Calculated properties

* Ti3Ta on amorphous HfSiO4: r²SCAN (remark: a learned potential made the glass) vacuum work function of the electrode cleaved from the insulator 3.55 eV, W_sep (unrelaxed) 3.18 J/m2
* Al₃Pb gate electrode on a-HfO₂: r²SCAN (remark: a learned potential made the glass) vacuum work function of the electrode cleaved from the insulator 4.07 eV, W_sep (unrelaxed) 1.59 J/m2
* Hf3Ni on amorphous HfO2: r²SCAN (remark: a learned potential made the glass) vacuum work function of the electrode cleaved from the insulator 3.62 eV, W_sep (unrelaxed) 3.78 J/m2
* OsSi gate electrode on a-HfO₂: r²SCAN (remark: a learned potential made the glass) vacuum work function of the electrode cleaved from the insulator 4.77 eV, W_sep (unrelaxed) 1.84 J/m2
* Ti3Cu on amorphous HfO2: r²SCAN (remark: a learned potential made the glass) vacuum work function of the electrode cleaved from the insulator 3.59 eV, W_sep (unrelaxed) 3.65 J/m2
* CrCu gate electrode on a-ZrO₂: r²SCAN (remark: a learned potential made the glass) vacuum work function of the electrode cleaved from the insulator 4.13 eV, W_sep (unrelaxed) 1.67 J/m2
* W3Ba on amorphous Al2O3: r²SCAN (remark: a learned potential made the glass) vacuum work function of the electrode cleaved from the insulator 2.36 eV, W_sep (unrelaxed) 1.86 J/m2
* W₃Al gate electrode on a-ZrO₂: r²SCAN (remark: a learned potential made the glass) vacuum work function of the electrode cleaved from the insulator 4.18 eV, W_sep (unrelaxed) 2.59 J/m2
* Ti₃Tc gate electrode on a-HfO₂: r²SCAN (remark: a learned potential made the glass) vacuum work function of the electrode cleaved from the insulator 3.62 eV, W_sep (unrelaxed) 3.95 J/m2
* Re₃Sr gate electrode on a-Al₂O₃: r²SCAN (remark: a learned potential made the glass) vacuum work function of the electrode cleaved from the insulator 2.59 eV, W_sep (unrelaxed) 1.79 J/m2
* AuNi gate electrode on a-Al₂O₃: r²SCAN (remark: a learned potential made the glass) vacuum work function of the electrode cleaved from the insulator 4.93 eV, W_sep (unrelaxed) 0.864 J/m2
* CaGa on amorphous ZrO2: r²SCAN (remark: a learned potential made the glass) vacuum work function of the electrode cleaved from the insulator 2.88 eV, W_sep (unrelaxed) 3.05 J/m2